| formula | symmetry | system | method | remark | result |
|---|---|---|---|---|---|
| Al₂AsGa₃P₄ | R3m | biaxial ε∥ = +0.5%, (0001) plane | r²SCAN | - | calculated smallest direct gap 1.798 eV |
| Cd₂S₅TeZn₄ | P3 | - | HSE06 | - | calculated smallest direct gap 2.651 eV |
| In3ScO6 | R-3 | +5.4% shear strain between [11-20] and [0001] | LDA | - | calculated smallest direct gap 1.976 eV |
| Ca₂O₆ScTa | Fm-3m | cell parameters taken from Ca₂ScBiO₆ | QSGW | - | calculated smallest direct gap 6.208 eV |
| CH₅NO₂ | Pc | under 4 GPa | DD-RSH-CAM | - | calculated smallest direct gap 9.190 eV |
| AsBr₂F | Cm | cell parameters taken from AsFCl₂ | DD-RSH-CAM | - | calculated smallest direct gap 4.571 eV |
| Br₆GaRb | P1 | - | HSEsol | - | calculated smallest direct gap 3.427 eV |
| C4H8N2O2Se | P-1 | -1% biaxial strain in the (010) plane | PBEsol+D3(BJ) | - | calculated smallest direct gap 2.522 eV |
| Li2BeSiTe4 | P1 | +1.5% biaxial strain in the (001) plane | HSE06 | - | calculated smallest direct gap 1.397 eV |
| AuCs₂Sb | Cmcm | - | DD-r2SCANH | - | calculated smallest direct gap 2.054 eV |
| Bi₄S₇Sn | Cm | uniaxial strain ∥ [100]: -1.5% | r²SCAN | - | calculated smallest direct gap 0.600 eV |
| Hf₂O₈TiZr | Pm | - | r²SCAN | - | calculated smallest direct gap 4.110 eV |
| InCu7O4 | C2/m | - | r²SCAN | - | calculated smallest direct gap 0.702 eV |
| Hf₂PtS₂Se₄ | Cm | uniaxial strain ∥ [001]: +2% | HSE06+D3(BJ) | - | calculated smallest direct gap 1.664 eV |
| CaH₆OsSr | F-43m | - | revPBE0 | - | calculated smallest direct gap 4.649 eV |
| Pb₇Se₈Sn | Fm-3m | - | HSE06 | - | calculated smallest direct gap 0.355 eV |
| CdF₆K₂Zn | P4/mmm | under 3 GPa | PBEsol | - | calculated smallest direct gap 4.827 eV |
| LuGaO3 | C2/m | - | PBEsol | - | calculated smallest direct gap 3.131 eV |
| AlIn₅P₆ | Pm | cell parameters taken from In₅AlAs₆ | r2SCANh | - | calculated smallest direct gap 1.222 eV |
| AlAuSe₄Ti | I-4 | - | CAM-B3LYP | - | calculated smallest direct gap 4.755 eV; median energy of the optical transitions 7.632 eV |
| BaTeF6 | C2 | - | DD-r2SCANH | - | calculated smallest direct gap 8.259 eV |
| K₈Li₃NaSb₄ | Imm2 | - | evGW0@PBEsol | - | calculated smallest direct gap 1.206 eV |
| Al₂As₂Ga₃N₃ | C2 | biaxial ε∥ = -3%, (001) plane | PBEsol | - | calculated smallest direct gap 1.259 eV |
| AgCdCuGeSe₂Te₂ | P1 | uniaxial strain ∥ [010]: +2% | r²SCAN | doubtful: the gap is so narrow that the bands may be crossed or inverted | calculated smallest direct gap 0.080 eV |